1. hexagonal aluminum nitride (10-10) grown on orthorhombic lanthanum yttrium oxide (110): r²SCAN+rVV10 with HSE06 band edges valence-band edge of the film above that of the substrate 0.597 eV, conduction-band edge of the film above that of the substrate -0.114 eV
2. tetragonal zirconia(101) covered by orthorhombic molybdenum trioxide (100), coincidence cell 3: r²SCAN+rVV10 ideal work of separation 0.251 J/m^2, smallest cross-interface atomic separation 2.53 angstrom, interface dipole potential -0.323 eV
3. HfTaAl6 (No. 123): DFT-r2SCAN theoretical band gap Eg 0.00 eV
4. hexagonal gallium nitride (11-20) covered by cubic aluminum arsenide (110): r²SCAN+rVV10 ideal work of separation 1.43 J/m^2, smallest cross-interface atomic separation 1.84 angstrom, interface dipole potential 0.106 eV
5. germanium monosulfide/ZrSeS van der Waals heterostructure: r²SCAN+rVV10 binding energy per unit area 16.3 meV Å⁻², interlayer distance d 3.21 angstrom, interface dipole energy -0.137 eV
6. MoSTe/zirconium diselenide van der Waals heterostructure: HSE06 with r²SCAN's spin-orbit shift (remark: unreliable, as it has next to no gap) theoretical Eg(bottom layer) 1.08 eV, theoretical Eg(top layer) 1.49 eV
7. tetragonal tin monoxide (001) covered by tetragonal Sr2ZnN2(001), coincidence cell 2: r²SCAN+rVV10 ideal work of separation 0.430 J/m^2, smallest cross-interface atomic separation 3.58 angstrom, interface dipole potential -2.30 eV
8. CaI2 on PtTe2: HSE06 with r²SCAN's spin-orbit shift theoretical Eg(bottom layer) 0.646 eV, theoretical Eg(top layer) 4.65 eV
9. Im-3m Li(110) on Cmcm ZrSi2(021), fit 4: r²SCAN+rVV10 ideal work of separation 1.94 J/m^2, smallest cross-interface atomic separation 2.49 angstrom, V_CPD -1.66 eV
10. rhombohedral sodium yttrium sulfide (0001) grown on cubic barium sulfide (100), coincidence cell 2: r²SCAN+rVV10 with HSE06 band edges valence-band edge of the film above that of the substrate 0.0746 eV, conduction-band edge of the film above that of the substrate 0.191 eV
11. orthorhombic magnesium silicon nitride (010) covered by trigonal gallium phosphate (10-10): r²SCAN+rVV10 ideal work of separation 1.49 J/m^2, smallest cross-interface atomic separation 1.68 angstrom, interface dipole potential 2.12 eV
12. Fm-3m CaO(100) on P42/mnm SnO2(100): r²SCAN+rVV10 with HSE06 band edges valence-band edge of the film above that of the substrate 2.58 eV, conduction-band edge of the film above that of the substrate 5.04 eV
13. Mo0.5W0.5Se2/WSTe van der Waals heterostructure: HSE06 with r²SCAN's spin-orbit shift theoretical Eg(bottom layer) 1.65 eV, theoretical Eg(top layer) 1.76 eV
14. gallium antimonide/HgMgSe (Hg content 12.5%) heterojunction, pseudomorphic on GaSb(110): HSE06 + SOC valence-band edge of the first layer above that of the second layer 2.03 eV, theoretical Eg(first layer) 0.593 eV, theoretical Eg(second layer) 2.40 eV
15. fcc gold(111) covered by hexagonal tungsten diboride (0001): r²SCAN+rVV10 ideal work of separation 4.33 J/m^2, smallest cross-interface atomic separation 2.82 angstrom, V_CPD -0.296 eV
16. trigonal lanthanum oxide (0001) covered by hexagonal tantalum disilicide (0001): r²SCAN+rVV10 (remark: this method failed a lab check: work of separation) ideal work of separation 1.62 J/m^2
17. In2GeSe (No. 122): HSE06 with spin-orbit coupling where it matters, over all directions electron effective mass m* 0.04 m₀
18. monoclinic tantalum triselenide (001) covered by orthorhombic BaPd(010): r²SCAN+rVV10 ideal work of separation 1.22 J/m^2, smallest cross-interface atomic separation 2.74 angstrom, V_CPD -3.43 eV
19. trigonal erbium oxyselenide (0001) covered by cubic zinc sulfide (111)A: r²SCAN+rVV10 ideal work of separation 1.26 J/m^2, smallest cross-interface atomic separation 2.05 angstrom, interface dipole potential 0.502 eV
20. perovskite gadolinium scandate (001) covered by monoclinic hafnium tritelluride (001): r²SCAN+rVV10 smallest cross-interface atomic separation 3.30 angstrom, interface dipole potential -0.428 eV
21. P63/mmc Li3As(0001) on P-3m1 SnS2(0001): r²SCAN+rVV10 with HSE06 band edges valence-band edge of the film above that of the substrate 2.00 eV, conduction-band edge of the film above that of the substrate 0.794 eV
22. orthorhombic yttrium monosilicide (010) covered by hexagonal zirconium(0001): r²SCAN+rVV10 ideal work of separation 2.17 J/m^2, smallest cross-interface atomic separation 2.95 angstrom, V_CPD 1.86 eV
23. Pm-3m YPd3(111) on R-3m RbLuO2(0001): r²SCAN+rVV10 smallest cross-interface atomic separation 3.30 angstrom, interface dipole potential 2.81 eV
24. rhombohedral sodium bismuthate (0001) covered by hexagonal molybdenum disulfide (0001): r²SCAN+rVV10 ideal work of separation 0.328 J/m^2, smallest cross-interface atomic separation 3.03 angstrom, interface dipole potential 0.553 eV